Sc4AgGa2In (No. 166) / PET-OMat-S (machine-learned potential) / mean atomic volume: 20.3 Å³/atom
Mg2Pt9Au (No. 123) / r²SCAN / mean atomic volume: 15.4 Å³/atom